Simulation summary

clean (111)A surface of GaAs with 2×2 reconstruction, reaction InCH3(g) → InCH3* (adsorption of a growth species), 1.66 nm² cell | RPBE//r2SCAN+rVV10 (remark: not checked against measurements) | adsorbate binding energy Eb (negative if bound) -0.32 eV